{"compound": "γ-Si3N4", "space_group": "No. 227", "system": "silicon-on-nitrogen antisite defect", "method": "DFT-HSE06", "(+3/+2) charge transition level above the VBM [eV]": 2.42, "(+3/+2) charge transition level below the CBM [eV]": 2.33, "(+2/+1) charge transition level above the VBM [eV]": 2.64, "(+2/+1) charge transition level below the CBM [eV]": 2.11, "(+1/0) charge transition level below the CBM [eV]": 1.70, "(0/-1) charge transition level above the VBM [eV]": 3.48}
{"compound": "Cu2MgSnTe4", "space_group": "I-42m", "system": "Mg on Cu's site", "method": "r²SCAN+rVV10 with HSE06 band edges", "(+1/0) charge transition level above the VBM [eV]": 0.90, "(+1/0) charge transition level below the CBM [eV]": 0.03}
{"compound": "Ti6Li2O13", "space_group": "No. 12", "system": "substitutional carbon on the oxygen site, site 4i at 0.3 0 0.57", "method": "DFT-HSE06", "remark": "further charges may be stable", "(+4/-2) charge transition level above the VBM [eV]": 3.29, "(+4/-2) charge transition level below the CBM [eV]": 1.34}
{"compound": "MgO2", "space_group": "No. 205", "system": "substitutional sulfur on the oxygen site", "method": "DFT-HSE06", "(+1/0) charge transition level above the VBM [eV]": 0.81, "(+1/0) charge transition level below the CBM [eV]": 5.54}
{"compound": "brannerite-type V2ZnO6", "space_group": "No. 12", "system": "vanadium vacancy defect", "method": "DFT-HSE06", "remark": "further charges may be stable", "(+1/0) charge transition level above the VBM [eV]": 1.34, "(+1/0) charge transition level below the CBM [eV]": 2.47, "(0/-1) charge transition level above the VBM [eV]": 1.62, "(0/-1) charge transition level below the CBM [eV]": 2.20, "(-1/-5) charge transition level above the VBM [eV]": 2.60, "(-1/-5) charge transition level below the CBM [eV]": 1.22}
{"compound": "orthorhombic MgSiN2", "system": "hydrogen at an interstitial site", "method": "DD-RSH-CAM", "(+1/-1) charge transition level above the VBM [eV]": 4.08, "(+1/-1) charge transition level below the CBM [eV]": 2.36}
{"compound": "Zr3N4", "space_group": "No. 62", "system": "substitutional carbon on the nitrogen site, site 4c at 0.36 0.25 0.48", "method": "r²SCAN with HSE06 band edges", "(+3/-1) charge transition level above the VBM [eV]": 0.49, "(+3/-1) charge transition level below the CBM [eV]": 1.49}
{"compound": "h-BN", "space_group": "No. 194", "system": "carbon-carbon pair (C_B–C_N)", "method": "DFT-HSE06", "(+1/0) charge transition level above the VBM [eV]": 0.57, "(+1/0) charge transition level below the CBM [eV]": 4.98, "(0/-1) charge transition level above the VBM [eV]": 5.33, "(0/-1) charge transition level below the CBM [eV]": 0.22}
{"compound": "ordered Hg0.25Zn0.75Se", "space_group": "No. 31", "system": "selenium self-interstitial", "method": "DFT-HSE06", "(+1/0) charge transition level above the VBM [eV]": 0.35, "(+1/0) charge transition level below the CBM [eV]": 1.34}
{"compound": "LiCl·H2O", "space_group": "Cmcm", "system": "interstitial H", "method": "r²SCAN with HSE06 band edges", "(+1/-1) charge transition level above the VBM [eV]": 3.71, "(+1/-1) charge transition level below the CBM [eV]": 3.23}
{"compound": "SrSi7P10", "space_group": "No. 1", "system": "strontium self-interstitial", "method": "DFT-HSE06", "remark": "further charges may be stable", "(+2/+1) charge transition level above the VBM [eV]": 1.28, "(+2/+1) charge transition level below the CBM [eV]": 0.08, "(+1/0) charge transition level above the VBM [eV]": 1.34, "(+1/0) charge transition level below the CBM [eV]": 0.02}
{"compound": "Sr6ScAlB6O18", "space_group": "No. 148", "system": "substitutional magnesium on the scandium site", "method": "r²SCAN with HSE06 band edges", "remark": "further charges may be stable", "(0/-1) charge transition level above the VBM [eV]": 1.54, "(0/-1) charge transition level below the CBM [eV]": 5.35}